Computed values

[r2SCAN+rVV10] Sn2SbAs3 (01-13) in P-3m1: vacuum work function = 4.5 eV
[r2SCAN] MnFe6Co2 (010) in C2/m: vacuum work function = 4.8 eV
[r2SCAN] Mg2IrSn in P63/mmc, (10-12) surface: vacuum work function = 3.9 eV
[PBEsol] HfTi2Nb4Mo in R-3m, (01-18) surface: vacuum work function = 4.5 eV
[r2SCAN] Ta3WOs (110) in I4mm: vacuum work function = 4.7 eV
[r2SCAN] Cs4MgBi2 (211) in I4/mcm: vacuum work function = 1.4 eV
[r2SCAN] Li3Mn3Sn2 (110) in Pn-3m: vacuum work function = 3.2 eV
[r2SCAN] NbMo6N4 in C2/m, (100) surface: vacuum work function = 3.7 eV
[r2SCAN+rVV10] LiAu2 (01-15) in R-3m: vacuum work function = 4.1 eV
[r2SCAN] U2Mn2C3 in C2/m, (31-1) surface: vacuum work function = 3.1 eV
[r2SCAN] Ta5W4B2 in P4/mbm, (101) surface: vacuum work function = 4.3 eV
[r2SCAN] Ir3Si2 (11-20) in R-3c: vacuum work function = 5.0 eV
[r2SCAN] Ni3Si2 (112) in P21/m, spin-restricted: vacuum work function = 4.9 eV
[r2SCAN] SrLa2Si2S2 in R-3m, (10-17) surface: vacuum work function = 2.6 eV
[PBEsol] Pd2InSb (201) in P4/mmm: vacuum work function = 4.5 eV
[r2SCAN] Ta3Os (110) in Pm-3n: vacuum work function = 4.1 eV